Computed values

DFT (LDA) gives a W atom occupying a Cr lattice site (W_Cr) in trichromium dicarbide (Cr3C2) (R-3c) (1 out of 24) (remark: doubtful: it includes the strain energy of another functional's geometry) an energy of substitution of 0.24 eV.